Simulation summary

Tl3VI6 (R3) was studied in r²SCAN+U+rVV10, where its volume equals 40 Å³/atom.